First-principles data

Q: What does HISS give for Al6P3As2Sb (P-4m2)?
A: The theoretical band gap is 1.48 eV.

Task: estimate the LDA result for Fe2BiSbO8 (Immm) (+1.6% uniaxial strain along [100]) (remark: doubtful).
Answer: theoretical band gap 0.00 eV

Q: What does WC give for ordered BaSe₀.₅Te₀.₅ (P4/mmm, tetragonal)?
A: The theoretical band gap is 1.67 eV.

Q: What does HSE03 give for AgTaNbMo₃ intermetallic (Cmm2, orthorhombic)?
A: The theoretical band gap is 0.00 eV.

Q: What does vdW-DF3-opt1 give for CdAg₂GeSe₄ (I-4, tetragonal)?
A: The theoretical band gap is 0.00 eV.

Q: What does WC give for Rh (I4/mmm, tetragonal)?
A: The theoretical band gap is 0.00 eV.
Measurements on Rh (phase not stated) find a band gap of 0 eV (a metal, no gap).

Task: estimate the AM05 result for CrPdFe₂Ni₂ intermetallic (Imm2, orthorhombic) (remark: not the ground state).
Answer: theoretical band gap 0.00 eV

Q: What does DD-PBE0 give for mercury thallium tin bromide (HgTl₂SnBr₄) (C2/m, monoclinic)?
A: The theoretical band gap is 2.18 eV.

Task: estimate the HSE06 result for BaNi3Ag2 (P6/mmm).
Answer: theoretical band gap 0.00 eV

Q: What does DD-RSH-CAM give for Zn₃AsCl₂I (Pm, monoclinic) (keeping the Zn₃PCl₂I lattice)?
A: The theoretical band gap is 2.94 eV.

Task: estimate the EV93 result for Na3TeF (Pm-3m).
Answer: theoretical band gap 2.94 eV

Task: estimate the LDA result for Au2CuAl (Cmmm).
Answer: theoretical band gap 0.00 eV